Calculated properties

DFT (r2SCAN) gives orthorhombic TbPdSn (Pnma, orthorhombic) a superconducting critical temperature Tc at μ* = 0.10 without 4f magnetic moments of 0.93 K and a superconducting critical temperature Tc at μ* = 0.16 without 4f magnetic moments of 0.23 K. DFT (r2SCAN) predicts that hexagonal SmMgPd (P-62m, hexagonal) has a superconducting critical temperature Tc at μ* = 0.10 without 4f magnetic moments of 1.9 K and a superconducting critical temperature Tc at μ* = 0.16 without 4f magnetic moments of 0.73 K. DFT (r2SCAN) predicts that tetragonal DyMgSn (I4/mmm, tetragonal) has a superconducting critical temperature Tc at μ* = 0.10 without 4f magnetic moments of 0.00 K and a superconducting critical temperature Tc at μ* = 0.16 without 4f magnetic moments of 0.00 K. DFT (r2SCAN) predicts that hexagonal TbZnSn (P63/mmc, hexagonal) has a superconducting critical temperature Tc at μ* = 0.10 without 4f magnetic moments of 0.00 K and a superconducting critical temperature Tc at μ* = 0.16 without 4f magnetic moments of 0.00 K. DFT (r2SCAN) predicts that tetragonal ErNi4As2 (P42/mnm, tetragonal) has a superconducting critical temperature Tc at μ* = 0.10 without 4f magnetic moments of 0.00 K and a superconducting critical temperature Tc at μ* = 0.16 without 4f magnetic moments of 0.00 K. DFT (r2SCAN) predicts that cubic Er3Ni6Ga2 (Im-3m, cubic) has a superconducting critical temperature Tc at μ* = 0.10 without 4f magnetic moments of 1.1 K and a superconducting critical temperature Tc at μ* = 0.16 without 4f magnetic moments of 0.22 K. DFT (r2SCAN) gives rhombohedral Er2Rh3Si (R-3m, rhombohedral) a superconducting critical temperature Tc at μ* = 0.10 without 4f magnetic moments of 1.5 K and a superconducting critical temperature Tc at μ* = 0.16 without 4f magnetic moments of 0.42 K. DFT (r2SCAN) predicts that Ho2RhSi3 (P63/mmc) has a superconducting critical temperature Tc at μ* = 0.10 without 4f magnetic moments of 0.00 K and a superconducting critical temperature Tc at μ* = 0.16 without 4f magnetic moments of 0.00 K. DFT (r2SCAN) predicts that NdCoSi2 (Cmcm) has a superconducting critical temperature Tc at μ* = 0.10 without 4f magnetic moments of 3.6 K and a superconducting critical temperature Tc at μ* = 0.16 without 4f magnetic moments of 1.5 K. DFT (r2SCAN) gives hexagonal DyPt4In4 (P63/mmc, hexagonal) a superconducting critical temperature Tc at μ* = 0.10 without 4f magnetic moments of 0.10 K and a superconducting critical temperature Tc at μ* = 0.16 without 4f magnetic moments of 0.00 K. DFT (r2SCAN) predicts that hexagonal SmRhSn (P-62m, hexagonal) has a superconducting critical temperature Tc at μ* = 0.10 without 4f magnetic moments of 6.4 K and a superconducting critical temperature Tc at μ* = 0.16 without 4f magnetic moments of 3.8 K. DFT (r2SCAN) gives orthorhombic ErCoSi2 (Cmcm, orthorhombic) a superconducting critical temperature Tc at μ* = 0.10 without 4f magnetic moments of 1.8 K and a superconducting critical temperature Tc at μ* = 0.16 without 4f magnetic moments of 0.47 K. DFT (r2SCAN) predicts that orthorhombic SmNiGe3 (Cmmm, orthorhombic) has a superconducting critical temperature Tc at μ* = 0.10 without 4f magnetic moments of 0.82 K and a superconducting critical temperature Tc at μ* = 0.16 without 4f magnetic moments of 0.15 K. DFT (r2SCAN) predicts that orthorhombic TbNiGe2 (Cmcm, orthorhombic) has a superconducting critical temperature Tc at μ* = 0.10 without 4f magnetic moments of 1.3 K and a superconducting critical temperature Tc at μ* = 0.16 without 4f magnetic moments of 0.31 K. DFT (r2SCAN) gives hexagonal TbNiAl (P-62m, hexagonal) a superconducting critical temperature Tc at μ* = 0.10 without 4f magnetic moments of 1.7 K and a superconducting critical temperature Tc at μ* = 0.16 without 4f magnetic moments of 0.51 K. DFT (r2SCAN) predicts that tetragonal ErOs2Si2 (I4/mmm, tetragonal) has a superconducting critical temperature Tc at μ* = 0.10 without 4f magnetic moments of 0.37 K and a superconducting critical temperature Tc at μ* = 0.16 without 4f magnetic moments of 0.00 K.